In4AlBi3Sb2 (space group C2) / DFT (LDA) (remark: doubtful: it includes the strain energy of another functional's geometry) / energy of mixing ΔE_mix (reference states: In4AlSb5 and In4AlBi5, both in space group I-4) 1.952 meV per atom